Calculated properties

Pt5SbTe3Se (space group R3m) by r²SCAN => theoretical density 11.48 g/cc, E_compound − E_competing phases 37 meV per atom, energy of cohesion 4.37 eV/atom, D(EF) 0.39 per eV per atom
tetragonal F2Mn2O4Zn (space group P42/mnm) by GGA-PBE => theoretical density 4.96 g/cc, E_compound − E_competing phases 139 meV per atom, energy of cohesion 4.38 eV/atom
tetragonal AlGeRe2Ta4 (space group P4/mmm), non-spin-polarized by r²SCAN => ΔEf -0.04 eV/atom
trigonal AuCuSn2 (space group P-3m1) by r²SCAN => theoretical density 10.00 g/cc, E_compound − E_competing phases -14 meV per atom, energy of cohesion 3.54 eV/atom, D(EF) 0.32 per eV per atom